Computed values

Within PET-OMat-S (machine-learned potential), Al2B2N3P in Cm (remark: without LO-TO splitting) is found to have a highest optical phonon frequency at Γ of 1334 cm⁻¹. Within SevenNet-l3i5 (machine-learned potential), AlBN2 in R3m (-1% biaxial strain in the (0001) plane) (remark: without LO-TO splitting) is found to have a highest optical phonon frequency at Γ of 952 cm⁻¹. GeSiC2 in P-6m2 was studied in vdW-DF-cx, where its cell volume per atom equals 15.0 A^3/atom. Within WC, MgCdZn2S4 in P3m1 (-0.75% biaxial strain in the (0001) plane) is found to have a theoretical minimum vertical band gap of 1.699 eV. Within GGA-PBEsol, AsCuTi in P63/mmc is found to have a ΔH_f of -0.41 eV atom⁻¹. Within HSE06@PBE, InGa3Te4 in P3m1 (+2% uniaxial strain along [1-100]) is found to have a theoretical band gap of 0.51 eV. chlorine trifluoride (ClF3) in Cmc21 was studied in LDA (remark: doubtful: this method may have relaxed the cell to another structure than the given one), where its theoretical minimum vertical band gap equals 2.226 eV. Within GGA-PBEsol, AgF4Li in P21/c (+3% uniaxial strain along [100]) (remark: doubtful) is found to have a harmonic mean of the directional hole effective masses of 4.680 m_e. Within PBE+U, B2MnO6Sr in R-3 is found to have a cell volume per atom of 11.3 A^3/atom. In2S2Te in I4/mmm was studied in PBE+D3 (remark: doubtful: it includes the strain energy of another functional's geometry), where its ΔH_f equals -0.12 eV atom⁻¹. AgBr6Na2Y in Fm-3m was studied in LDA, where its theoretical band gap equals 2.25 eV. Within GGA-PBEsol, AgAu2In in F-43m is found to have a wavenumber of the lowest-lying optical phonon at the Brillouin zone centre (negative if imaginary) of 92.02 cm⁻¹. Within GGA-PBEsol, Co2CuAl5 in Pm is found to have an average DOS within approximately ±0.2 eV of the Fermi level of 0.385 states/eV per atom. FeNi2Ru in Fm-3m was studied in MACE-MPA-0 (machine-learned potential) (remark: not the ground state; without LO-TO splitting), where its highest optical phonon frequency at Γ equals 192 cm⁻¹. Within rev-vdW-DF2, β-nickel diarsenide (+0.8% biaxial strain in the (001) plane) is found to have an average DOS within approximately ±0.2 eV of the Fermi level of 0.425 states/eV per atom, an elastic strain energy of 1.268 meV atom⁻¹ and an average in-plane normal stress (+ tensile, − compressive) of 1.457 GPa. Within mBJ, O8Ti3Zr in Pmmm is found to have a theoretical minimum vertical band gap of 2.706 eV.